At the r²SCAN level, LaAuO (P4/nmm, No. 129) shows an electron band mass of 0.28 m₀. At the r2SCAN+rVV10 level, CrPoBr (P3m1, No. 156) shows a hole effective mass in the ab plane of 0.44 m₀ and a hole effective mass along the c axis of 6.4 m₀. At the r²SCAN level, LaYNi4In2 (Pmm2, No. 25) shows an average volume of lanthanum atoms by Bader partitioning of 21.7 Å3, an average volume of yttrium atoms by Bader partitioning of 16.1 Å3, an average volume of nickel atoms by Bader partitioning of 14.5 Å3 and an average volume of indium atoms by Bader partitioning of 25.9 Å3. At the r2SCAN+U level, Tl2CoF4 (C2/m) shows an energy separation to the next valence band of the same spin of 0.02 eV. According to r2SCAN+rVV10, Ba5In2P6 (Pbam, No. 55) has a stiffness coefficient c44 of 26.0 GPa, a stiffness coefficient c55 of 28.4 GPa and a stiffness coefficient c66 of 27.2 GPa. At the r2SCAN+rVV10 shifted to the HSE06 gap level, BiSb3Te6 (R-3m, No. 166) shows a long-wavelength refractive index of 5.82, an optical permittivity ε_opt of 33.9, an index of refraction at 589 nm of 6.07, a long-wavelength birefringence of 0.460, a birefringence at a wavelength of 589 nm of 2.023 and an energy at which direct absorption first reaches 1 per micrometre of 0.72 eV. According to r²SCAN, Na3Th2PuN6 (C2/m, No. 12) has a 300 K effective density of valence-band states N_V of 4.9e+19 cm⁻³, an energy separation to the next valence band of the same spin of 0.54 eV and a depth of the opposite-spin valence-band top below the VBM of 0.13 eV. According to r2SCAN+rVV10, C6H24Br2N4O2 (P21/c, No. 14) has a conduction-band density-of-states effective mass of 1.1 m₀, a conduction band effective density of states N_c at 300 K of 2.7e+19 cm⁻³, a splitting between the lowest and second-lowest conduction bands of 0.07 eV, a valence-band hole effective mass of 2.7 m₀, a density of states effective mass of holes of 2.8 m₀ and a 300 K effective density of valence-band states N_V of 1.2e+20 cm⁻³. According to r²SCAN, HoCo12B6 (R-3m, No. 166) has a Ho-5d N(E_F) per eV per Ho atom of 0.26, a Co-3d N(E_F) per eV per Co atom of 0.75 and a B-2p N(E_F) per eV per B atom of 0.16. At the r2SCAN+rVV10 level, CuV2F12 (P-1, No. 2) shows a band gap pressure coefficient of -78.2 meV/GPa, a calculated hydrostatic deformation potential of the gap (dE_g/dlnV) of 1.91 eV, a calculated a_V (lowest direct gap) of 1.83 eV, a slope of ln(magnetic moment) vs. ln(volume) of -0.06 and a B of 24.4 GPa. According to r²SCAN, Ba3Ir2Ga3 (Cmcm, No. 63) has a Ba-5d N(E_F) per eV per Ba atom of 0.59, an Ir-5d N(E_F) per eV per Ir atom of 0.43, a Ga-4s N(E_F) per eV per Ga atom of 0.027 and a Ga-4p N(E_F) per eV per Ga atom of 0.52. Measurements on Zn3N2 (Ia-3) find a density of 6.22 g/cm³ (cubic D5_3 type). According to r²SCAN, Zn3N2 (Ia-3) has a modulus of elasticity in shear of 65.6 GPa, a Young modulus of 172 GPa, a lateral contraction ratio ν of 0.31, a ρ of 6.49 g/cm^3, a B of 152 GPa and an elastic anisotropy index Aᵁ of 0.15.